Calculated properties

When the (11-20) surface plane of SnGe4S4Te (space group No. 160) (3.9 Å film) is calculated with DFT-HSE06, the calculated smallest direct gap is 1.689 eV.
When a neutral Mn-on-Mg antisite (next to 12 Mg) in Mg14YMn (space group P-6m2) (32-atom cell) is calculated with HSE03, the N(E) within ~0.4 eV of EF is 0.449 states/eV per atom, the near-EF spin polarization is -8.41 %, the net magnetic moment of the simulation cell (spin only) is 13.9 μ_B and the largest atomic spin magnetic moment is 4.649 μ_B.
When N-site O (site 4 of 6) in ScGa2Al3N6 (space group No. 156) (1 in 18) is calculated with B3LYP, the calculated maximum gap around the Fermi energy is 3.321 eV and the calculated E_gap (HOMO-LUMO) is 0.000 eV.
We ran DFT-r2SCAN on TiCoAl2 (space group R-3m) and found that its calculated Eg is 0.00 eV.
When Rb substituting for K in K2Na2ThO4 (space group C2/m) (1 in 6) is calculated with DFT-PBEsol, the substitution energy is 0.15 eV.
We ran DFT (LDA) on a (10-10)-oriented film of Ti6CuTe2 (about 12 Å thick (on the ordered crystal's own axes), with V for the outermost Ti) and found that its work function φ is 3.55 eV.
When Rb2MgMnF6 (space group P4/mmm) is calculated with RS-DDH (remark: not the ground state), the calculated Eg is 7.65 eV.
We ran DFT-r2SCAN on the (001) surface plane of SiO2 (space group No. 14) (12.3 Å film) and found that its ionization energy is 8.66 eV. As measured, SiO2 (amorphous) has an ionisation energy of 9.4 eV.
When Si-site As (site 4 of 11) in Si11C (space group No. 156) (2.27% As) is calculated with vdW-DF-cx, the N(E) within ~0.4 eV of EF is 0.117 states/eV per atom.
When the (110) surface of Fe5O8 (space group C2/m) (9.5 Å film) is calculated with DFT-PBEsol, the work function φ is 5.58 eV.
When the (11-20) surface of CoAu2AgIn (space group P3m1) (6.5 Å film) is calculated with PBEsol+DMFT, the maximum PM-phase persistent d-shell moment is 1.877 μ_B and the largest instantaneous d-shell magnetic moment is 1.960 μ_B.
We ran rMS-RPBEl on Mg9AlPd4Cu2 (space group Cm) (middle pair) (remark: doubtful: it includes the strain energy of another functional's geometry) and found that its E(pair) − E(isolated defects) is 0.014 eV.